First-principles data

* TiMnCrO6 [P312]: MACE-MPA-0 (machine-learned potential) (remark: not the ground state) V/N 10.1 A^3/atom
* BaSrRu2O6 [Imm2]: DFT (PBEsol) mean density of states in a window of roughly ±0.2 eV centred on EF 0.509 states/eV per atom, DOS spin polarization near EF -7.20 %, largest local magnetic moment (spin contribution) 1.145 μB
* Ag2SiSeTe2 [Cmc21], -0.8% biaxial strain in the (100) plane: DFT (PBEsol) hole eff. mass (directional harmonic avg.) 0.491 m_e, energy relative to the unstrained structure 0.770 meV per atom, average in-plane stress (σxx + σyy)/2 (tensile > 0) -0.544 GPa
* CsAuF4 (cesium tetrafluoroaurate) [P4/mmm]: WC theoretical energy band gap 0.00 eV
* AgHF2 (silver bifluoride) [P63/mmc], +2.4% biaxial strain in the (0001) plane, other dimensions held: WC theoretical energy band gap 1.71 eV
* KAg2AsCl6 [R-3]: PET-MAD-S 1.6 (machine-learned potential) enthalpy of formation -1.01 eV per atom
* MnGeO3 [C2/c], spins ferromagnetic: HSE06 hybrid DFT magnetic moment per atom 1.00 μB/atom
* InBi (indium bismuthide) [P-6m2], +2% uniaxial strain along [0001], other dimensions held: r2SCAN meta-GGA average nearest-neighbor distance 3.401 Å, shortest In–X distance (X in the first shell) 3.401 Å
* In5AlP5As [P3m1]: HSE06 hybrid DFT theoretical energy band gap 1.29 eV
* NbV2Si [Ama2], +0.5% biaxial strain in the (100) plane: DFT (PBEsol) mean density of states in a window of roughly ±0.2 eV centred on EF 1.410 states/eV per atom, energy relative to the unstrained structure 1.126 meV per atom, average in-plane stress (σxx + σyy)/2 (tensile > 0) 1.744 GPa
* HgZnSSe [R3m]: SCAN (remark: doubtful: the gap is so narrow that the bands may be crossed or inverted) theoretical direct band gap 0.031 eV
* BTe [Fmm2]: DFT-LDA V/N 20.1 A^3/atom
* Al2TaC2 [Immm], at 1.5 GPa: DFT-LDA mean density of states in a window of roughly ±0.2 eV centred on EF 0.432 states/eV per atom
* POI3 [Pmn21], +0.5% uniaxial strain along [001]: r2SCAN+D3(BJ) V/N 37.8 A^3/atom
* ordered Ta0.5Nb0.5C [P-6m2]: MS0 mean density of states in a window of roughly ±0.2 eV centred on EF 0.372 states/eV per atom
* Sr2RuRhO6 [R-3]: r2SCAN meta-GGA unit-cell edge length a 5.627 Å, cell length c 13.35 Å, calculated density 6.469 g/cm^3, average nearest-neighbor distance 2.072 Å
* VO2 [Cmcm], +2.25% biaxial strain in the (001) plane, other dimensions held: PET-OMat-S (machine-learned potential) energy relative to the unstrained structure 9.645 meV per atom, average in-plane stress (σxx + σyy)/2 (tensile > 0) 5.292 GPa
* Ti4Mn3Fe [P4/mmm]: PET-OMat-S (machine-learned potential) bulk modulus 161 GPa
* CsRb2Ag3As2 [R-3m], -4.5% biaxial strain in the (0001) plane: PET-MAD-S 1.6 (machine-learned potential) V/N 29.3 A^3/atom
* MoWIr6Ge8 [R3], at 16 GPa: DFT (PBEsol) mean density of states in a window of roughly ±0.4 eV centred on EF 0.546 states/eV per atom
* TlMnOSe [P4/nmm]: PBEsol+DMFT largest long-lived d-shell local moment in the paramagnetic state 4.585 μB, highest instantaneous on-site magnetic moment of the d electrons 4.637 μB
* Ga2Al2P3Sb [R3m]: DFT (PBEsol) Hill shear modulus 38.39 GPa, VRH Young's modulus 97.65 GPa, elastic stiffness c11 125.0 GPa, elastic stiffness c12 46.22 GPa, elastic stiffness c13 37.90 GPa, elastic stiffness c33 149.1 GPa
* Sr2HgPBi [P21/m]: r2SCAN meta-GGA V/N 33.0 A^3/atom
* PdPt5B2 [Immm]: HISS V/N 13.3 A^3/atom
* Ag7Al [I4/mmm]: DFT-LDA mean density of states in a window of roughly ±0.2 eV centred on EF 0.283 states/eV per atom
* CdAg3 [Cmcm]: SOGGA V/N 17.1 A^3/atom
* Mg2ZnGeO4 [C2/m]: WC hole eff. mass (directional harmonic avg.) 1.564 m_e
* C5H16N2O10P2 [P-1], at 1 GPa: HSE06+D3(BJ) theoretical direct band gap 5.726 eV
* SrCaCu2O4 [I4/mmm]: DFT (PBEsol) theoretical energy band gap 0.00 eV
* AlSb [Pa-3]: r2SCAN meta-GGA enthalpy of formation -0.12 eV per atom; vs observed: AlSb (F-43m): formation enthalpy -50.4 kJ/mol (298 K)
* NaBrF2 [R-3m]: SOGGA (remark: doubtful: the cell is unstable against strain in DFT) elastic stiffness c11 37.68 GPa, elastic stiffness c12 13.65 GPa, elastic stiffness c13 20.93 GPa, elastic stiffness c33 71.23 GPa, elastic stiffness c44 -5.76 GPa
* Rb4TiVF10 [C2/m]: DFT (PBEsol) unit-cell edge length a 7.467 Å, unit-cell parameter b 11.64 Å, cell length c 7.467 Å, calculated density 3.585 g/cm^3, average nearest-neighbor distance 2.145 Å, β (conventional cell) 115.8 °